DFT results

Task: estimate the HSE06 ΔSCF on r2SCAN+rVV10 geometries result for a surface Ti atom (bonded to 5 O, and to N of the adsorbate; 1.6 Å below the adsorbate-free surface's top heavy atom) beside intact adsorbed benzotriazole on hydroxylated anatase TiO2(001), with 4.7 terminal OH per nm² (coverage 0.78 per nm²) (remark: its lab check passed, but had no case like this; the real surface's full reconstruction is left out; less sure for a transition metal in a compound).
Answer: ΔBE(Ti 2p3/2) vs. the substrate peak -0.07 eV